## wurtzite GaN with Ca on 18.8% of the cation sites and compensating vacancies on 6.25% of the N sites, stress-free, one quasi-random Ga39Ca9N45 cell
DFT (r2SCAN) results
remark: not checked against measurements
electromechanical coupling kt²: 4.1 %

## Cd-doped wurtzite ZnO with Cd on 25% of cation sites, (0001) thin film under -3% biaxial strain, one quasirandom Zn36Cd12O48 supercell
r2SCAN+rVV10 results
remark: not checked against measurements
electromechanical coupling kt²: 5.0 %

## wurtzite GaN with Sr on 8.33% of the cation sites and Hf on 8.33% of the cation sites, stress-free, one quasi-random Ga40Sr4Hf4N48 cell
DFT (PBEsol) results
remark: not checked against measurements
electromechanical coupling kt²: 2.4 %

## wurtzite-structure GaN containing 8.33 at.% magnesium and 8.33 at.% silicon relative to total cations, (0001) thin film under +2% biaxial strain, one quasirandom Ga40Mg4Si4N48 supercell
r2SCAN+rVV10 results
remark: not checked against measurements
electromechanical coupling kt²: 3.5 %